According to r2SCAN+rVV10, a C atom (in C9H17N2Zr; bonded to 3 H and N; C-N 1.45 Å; one of 2 alike) of the adsorbed product of the step O-H* + ZrCp(NMe2)3 → O-Zr(C5H5)(NMe2)2* + HNMe2 on hydroxylated monoclinic ZrO2(001), with 7.5 bridging OH per nm² (coverage 0.93 per nm²) (remark: the product may have lower forms) has a minimum bond distance r_min(C–H) of 1.08 Å, a longest C–H bond length of 1.11 Å and a height z (z = 0 at the top heavy atom of the adsorbate-free surface) of 1.5 Å.
According to harmonic transition-state theory on RPBE//rev-vdW-DF2, the reaction Ir(Cp)* + O* → Ir(cyclo[CCHCHCHCH])* + OH* on Ir(100) (remark: an adsorbate's ring lies on the surface, and has nearly left its metal) has a log10 of the reverse rate coefficient in s⁻¹ per surface site at 300 °C, for unit coverages of the reacting species of 5.5.
According to HSE06 at r2SCAN's lattice, a complex of tin incorporated on the indium sublattice and a phosphorus-on-indium antisite in cubic InP (No. 216) (charge +1, Cs symmetry, local vibrational mode: the 2nd highest of 11) has a harmonic frequency calculated in the 64-atom host supercell with one k-point of 414 cm⁻¹.
According to LDA on r2SCAN+rVV10 geometries, a freestanding (001)-oriented Hf₀.₅Zr₀.₅O₂ thin film 6 cation layers thick, cut from the ferroelectric orthorhombic Pca2_1 phase (polar axis c, Hf and Zr in alternate planes, 1×2 cell, with 2 × (OH⁻ added on the positive face and H⁺ added on the negative face), doped with 1 Ta for Hf and 1 N for O per 53 Å² cell, dopants in the outermost cation layer at the polarization's positive face) (remark: not checked against measurements; includes a lasting rearrangement of the host) has a solution energy for uptake of monoclinic TaON and release of monoclinic HfO₂ of -0.671 eV per Ta.
At the r2SCAN+rVV10//rev-vdW-DF2 level, NH2NH adsorbed on Ru(10-15) precovered with 1.8 (Cp) per nm² (1.69 nm² cell) (remark: the same calculation in rev-vdW-DF2 missed its lab check on clean surfaces; the clean surface was searched harder than the layer; the clean surface's cell may differ in width) shows a ΔE_ads relative to the clean surface (positive = weaker adsorption) of 0.28 eV.
At the ωB97X-D3(BJ) level, gaseous MnCp(CO)(SMe2)⁻ (quartet, in loosely held pieces, anion of: carbonyl(cyclopentadienyl)(dimethyl sulfide)manganese) (remark: a ground state's spin is unsure) shows a Hirshfeld atomic charge of Mn of 0.04 e and a Hirshfeld atomic spin population of manganese of 3.50.
At the HSE06 level, oxygen vacancy near the a-La₂O₃/a-SiO₂ interface (5.8 Å deep in amorphous La₂O₃ measured from interface 2, site bonded to 3 La atoms, Fermi level at its own VBM, O₂ molecules as reservoir) (remark: one site in one model; not checked against measurements) shows a ΔEf, charge state +1 of 1.62 eV and a ΔEf, charge state 0 of 5.87 eV.
At the r²SCAN level, an O atom (bonded to 3 Ga at 1.85 to 2.03 Å) in amorphous indium gallium oxide with an atomic In:Ga ratio of 1:5 (quenched structure 3, no defects) (remark: such values missed their lab check; a learned potential made the glass) shows a nuclear quadrupole coupling constant C_Q of ¹⁷O of 5.09 MHz and an electric field gradient asymmetry parameter of 0.88.
At the HSE06 level, copper incorporated on the lanthanum sublattice in A-type La₂O₃ (charge +1, spin 1/2, about C1 symmetry, nucleus: Cu with 4 O at 1.84 to 1.88 Å and 2 La at 3.21 Å, part of the defect, 3.65 Å from the atom with the most spin) (remark: a lower, rearranged state exists) shows an atomic spin population (Voronoi partitioning) of -0.002 electrons.
According to B2GP-PLYP-D3(BJ)//ωB97X-D3(BJ), the gas-phase dissociation TeMePh → TePh + CH3 (remark: not checked against measurements) has a bond dissociation energy D_0 of 2.12 eV.
According to r2SCAN-D4//ωB97X-D3(BJ), MoCl₅·py(g) → MoCl₄·py(g) + Cl(g) (py: pyridine) (remark: not checked against measurements) has a bond dissociation energy D_0 of 2.11 eV.
At the harmonic transition-state theory on rev-vdW-DF2 level, the reaction C2H4* → 2 CH2* on Al/Cu-terminated η2-CuAl(001) (axes b < c < a) (remark: this method missed its lab check on barriers; a much lower path may exist) shows a log10 of the forward rate coefficient in s⁻¹ at 200 °C of -10.9, a log10 of the forward rate coefficient in s⁻¹ at 300 °C of -6.7, a log10 of the forward rate coefficient in s⁻¹ at 400 °C of -3.7, a log10 of the reverse rate coefficient in s⁻¹ per surface site at 300 °C, for unit coverages of the reacting species of -4.2 and a log10 of the reactive sticking coefficient at 300 °C of -11.7.
At the PBEsol + non-self-consistent spin-orbit coupling on rescaled r2SCAN geometries level, a free-standing (101) slab, 3.09 nm thick, of Os₂Al₃ (No. 139) ([11̄1̄] transport at 300 K, 51-atomic-layer slab with two Al-terminated surfaces, each cleaved 0.59 Å above the underlying Al layer) (remark: not checked against measurements; functionals differ widely on its moments; run without spin, though it may be magnetic) shows a width-normalized ballistic conductance at ΔEF = -0.2 eV of 11.5 G₀/nm, a width-normalized ballistic conductance at ΔEF = -0.1 eV of 8.50 G₀/nm, a width-normalized ballistic conductance at ΔEF = +0.1 eV of 6.42 G₀/nm and a width-normalized ballistic conductance at ΔEF = +0.2 eV of 5.05 G₀/nm.
At the r²SCAN level, an extra Mo atom in amorphous La2Si2O7 (charge +4, mean over cells) (remark: not checked against measurements; a learned potential made the glass; a saddle is unconfirmed; a lower path may be missing) shows a migration barrier over 10 Å from the lowest-energy site of 6.00 eV.
At the PBEsol on HSE06 geometries level, a complex of tantalum incorporated on the hafnium sublattice and lanthanum incorporated on the zirconium sublattice in ordered Hf₀.₅Zr₀.₅O₂ (No. 7) (polar orthorhombic phase, Hf and Zr in alternate (001) planes, charge -1, spin 1/2, about C1 symmetry, nucleus: La with 8 O at 2.25 to 2.93 Å, part of the defect, 3.74 Å from the atom with the most spin) shows an atomic spin population (Voronoi partitioning) of 0.002 electrons.
At the r2SCAN+rVV10 level, initially bare Si₀.₅Ge₀.₅(100)-p(2×2) with buckled dimers after adsorption of 6.5 H per nm² (surface unit cell of 1.23 nm²) (remark: one random arrangement of the alloy) shows a mean net atomic charge (Bader) before modification, surface Si that gains 1 added H neighbors of 0.03 e, a mean net atomic charge (Bader) after modification, surface Si with 1 added H neighbours of 0.86 e, an average intact back-bond distance to Ge and Si prior to modification, for surface Si subsequently coordinated by 1 added H of 2.382 Å and a mean back-bond length after the modification step for surface silicon bearing 1 added H (intact bonds to germanium and silicon only) of 2.398 Å.
At the r2SCAN+rVV10 level, NaCl-type AlN with 16.7% Be and 16.7% Si substitution on the cation sublattice (fully relaxed Al₃₂Be₈Si₈N₄₈ supercell, one special quasi-random structure) (remark: the same calculation in HSE06 missed its lab check) shows a calculated E_gap (counting any defect levels) of 4.62 eV.
According to r2SCAN+rVV10, a short-circuited capacitor of tetragonal P4mm PbZr₀.₅Ti₀.₅O₃(001) with TiC(001) electrodes (17 cation planes thick, ending in (Zr,Ti)O2, ordered alloy, rock-salt TiC strained to fit the film, abrupt single-domain model, at the interface that the polarization points away from) (remark: not checked against measurements; the electrode is strained by up to 7.7%) has an interplanar distance from the film's interfacial cation layer to the nearest electrode plane of 2.46 Å, a Δz_buckling (first electrode layer) of 0.23 Å, a QTAIM charge per unit area on the closer half of the electrode of 2.01 e/nm², an average atoms-in-molecules (AIM) charge q(O) of the film's outermost oxygen of -1.27 e and a maximum protrusion of film oxygen beyond the film's outermost cations of 0.37 Å.
At the GGA-PBEsol level, polar orthorhombic (Pca21) HfO₂ with Na on 6.25% of the cation sites and compensating vacancies on 4.69% of the O sites (no applied stress, random alloy modelled by one Hf₃₀Na₂O₆₁ SQS, single-domain, axis convention: 1 the longest axis, 3 parallel to P on the fluorite-referenced branch) (remark: not checked against measurements) shows an elastic stiffness coefficient c44 (Voigt notation) of 68 GPa, an elastic stiffness coefficient c55 (Voigt notation) of 64 GPa and an elastic stiffness coefficient c66 (Voigt notation) of 86 GPa.
According to r²SCAN, vacancy-mediated rhodium diffusion in TiB₂ (No. 191) (Ti-site species + V_Ti pair, chemical-potential range cut off by elemental precipitation or spontaneous vacancies, stability against other compounds not imposed) (remark: this method missed its lab check; may not be converged with the cell's size; diffusion in real samples may be far faster) has an activation energy for diffusion including vacancy formation in the titanium-rich limit of 9.99 eV and an activation energy for diffusion including vacancy formation in the boron-rich limit of 6.62 eV.
At the r²SCAN level, an In atom (bonded to 5 O; 2.79 Å from the defect) at an O vacancy holding two H (charge +2; as one H on metal and a hydroxyl; the missing O was bonded to 1 In, 2 Ga and 1 Zn; nearest metals Ga at 1.7 Å, Zn at 2.0 Å, In at 2.2 Å, Ga at 2.9 Å and In at 3.8 Å) in amorphous In-Ga-Zn oxide (In:Ga:Zn = 2:1:1) (remark: not checked against measurements; a learned potential made the glass; without the cell's charged background, about 0.2 eV higher per unit of positive charge; with the core hole its sign may differ) shows an initial-state In 1s core-level shift (CLS) from the mean In binding energy in the defect-free film of 0.17 eV and an In 1s binding energy shift in the initial-state approximation, relative to the same atom without the defect of -0.05 eV.
At the HSE06 level, a complex of the carbon self-interstitial and magnesium incorporated on the silicon sublattice in 4H-SiC (polytype: 4H, site: Si (k), charge: -1, electron spin: 1/2, symmetry: ~Cs) shows a sum of C atomic spin populations of 0.77 electrons, a sum of Mg atomic spin populations of 0.00 electrons and a sum of Si atomic spin populations of 0.23 electrons.
According to GGA-PBEsol, gallium replacing niobium at the pure edge (1/2)⟨111⟩ dislocation in Nb (No. 229) (b = 1/2⟨111⟩, ξ ∥ ⟨112⟩, (110) glide plane, defect repeated periodically every 8.0 Å along the line) has a Ga nearest-neighbour distance in bulk of 2.84 Å and a Löwdin atomic charge on Ga (bulk) of -0.81 e.
According to GGA-PBEsol, polar orthorhombic (Pca21) ZrO2 with Ga on 3.12% of the cation sites and V on 3.12% of the cation sites (stress-free, one quasi-random Zr30GaVO64 cell, uniform polarization reversal through the tetragonal structure) (remark: not checked against measurements) has a polarization reversal barrier of 20.1 meV per formula unit, an energy difference between the reversed and initial states at fixed dopant positions of 2.7 meV per formula unit and a ½ΔP on switching, c-axis component of 47.6 μC/cm2.
According to r²SCAN, cadmium-doped InAlP₂ (P-4m2) with [Cd_Al] = 1.4×10²¹ cm⁻³ (12.5% of that sublattice) (ordered alloy, neutral dopants in a periodic supercell, undoped r2SCAN lattice parameters, without SOC) (remark: not checked against measurements) has a Fermi energy below the valence band edge for jellium doping of the pure host to the same hole density of 0.294 eV.
According to r2SCAN on HSE06 geometries, palladium incorporated on the gallium sublattice in monoclinic Ga₂O₃ (charge -1, spin 1, on the Ga site with 6 O at a mean 2.00 Å, about Cs symmetry, nucleus: Ga with 4 O at 1.84 Å, 3.29 Å from the atom with the most spin) has an atomic spin population (Voronoi partitioning) of 0.000 electrons.
According to a mean-field microkinetic model on optB88-vdW//rev-vdW-DF2 (worse than guessing on published processes), three-step thermal Cu ALD (Cu(acac)2 → O₂ → NH₃) on Cu(111) (doses: 10 Pa for 2 s then 100 Pa for 10 s then 100 Pa for 10 s, with 5 s purges, acac: acetylacetonate) (remark: this model missed its lab check; the precursor already loosens a ligand as it lands; the model has no sink for the precursor's carbon, so any that stays limits growth; saturation is unsure, as dense layers rebuild the surface; unlimited, CVD-like growth from an endless supply of gas, with solid C favoured) has a net Cu GPC at 400 °C of 100 atoms/nm².
According to r2SCAN+rVV10, the band of the Si-O stretch of OH bonded to Hf and Si (one mode per cell) at the reacting site before the step O-HfCl(OH)2* + H2O → O-Hf(OH)3* + HCl (earlier: HfCl4 binds at O-H and loses Cl as HCl, then H2O replaces the grafted group's Cl with OH, releasing HCl (twice)) on hydroxylated α-cristobalite SiO₂(101) (single silanols, 4.9 OH/nm²) (1.6 nm² supercell) has a bond length averaged over the stretching bonds of 1.673 Å and a Cartesian spring constant between the bonded atoms along the internuclear axis of 19.2 eV/Å².
According to r2SCAN+rVV10, Ba₄Hf₃O₁₀ (Ruddlesden-Popper) ((001) film, -2% biaxial strain, Cmce, axes of the ideal Ruddlesden-Popper cell with a ≤ b) (remark: not checked against measurements) has an a of 4.079 Å, a lattice parameter b of 4.079 Å, a lattice parameter c of 30.462 Å, a volume per formula unit of 253.41 Å³ and a ⟨B–X–B⟩ angle (B = octahedral cation, X = bridging anion) of 174.9 °.
At the optB88-vdW on rev-vdW-DF2 geometries level, an ordered monolayer of the alcohol C10H5F17O (R-OH → RO* + ½ H2, R = 1H,1H,2H,2H-perfluorodecyl) on pristine W(110) (molecules packed at 2.36 per nm², 1 to a cell) (remark: not checked against measurements) shows a reaction energy per molecule relative to the uncoated surface and gas-phase molecules (negative = favorable) of -2.73 eV.
At the rev-vdW-DF2 level, Hf on Mo's site beside an adatom of H in free-standing monolayer 2H-MoTe2 shows a favored charge state with the Fermi energy at the gap centre of -1 e.
According to HSE06 ΔSCF on r2SCAN+rVV10 geometries, a Br atom (in Br3Si; bonded to Si) of reacted SiBr4 (split into Br3Si (on Hf and O) and Br (on Hf)) on hydroxylated m-HfO₂(1̄11) with terminal and bridging OH coverages of 2.3 and 2.3 nm⁻² (areal coverage of 0.76 per square nanometer) (remark: its lab check passed, but had no case like this; other products may be lower) has a Br 3d5/2 core ionization energy (relative to the vacuum level of the surface with no adsorbate, calibrated using one experimental peak) of 73.90 eV.